A neutral sulfur-on-tungsten antisite defect (next to 4 S and 2 Se) in S3 Se1 W2 in Pc, monoclinic (48-atom cell, from the pure elements) was studied in optB88-vdW (remark: doubtful: it includes the strain energy of another functional's geometry), where its E_form equals 5.51 eV.
Within DFT-PBEsol, a neutral vanadium interstitial in C2 Si1 V1 in P3m1, trigonal (48-atom cell, from the pure elements) is found to have an E_form of -0.23 eV.
Within DFT (r2SCAN), a neutral scandium-site vacancy in Al1 Ir1 Sc2 in Fm-3m, cubic (32-atom cell, from the pure elements) is found to have an E_form of 0.88 eV.
A neutral interstitial oxygen atom in Al7 As5 Sb2 in I-4m2, tetragonal (28-atom cell, from the pure elements) was studied in hybrid DFT (HSE06) (remark: doubtful: it includes the strain energy of another functional's geometry), where its E_form equals -1.88 eV.